Computed values

r²SCANh run on rhombohedral PbS2O6 (space group No. 148) finished: calculated least direct gap = 5.55 eV, calculated band gap with spin-orbit coupling = 4.46 eV, density = 3.92 g/cm³, energy above competing phases = 63 meV/atom
r2SCAN meta-GGA run on Ba2FeTiO6 (space group I4/mmm) finished: volume = 12.7 Å³ per atom
DD-r²SCANH with spin-orbit coupling run on tetragonal ordered In0.5Al0.5N (space group No. 122) finished: excess of the least direct gap over the band gap by DD-r2SCANH = 0.00 eV
r²SCAN+rVV10 run on trigonal ThCa2I6 (space group No. 156) finished: density = 5.17 g/cm³, energy above competing phases = 48 meV/atom, cohesive energy = 3.76 eV/atom, states at Fermi level = 0.15 per eV per atom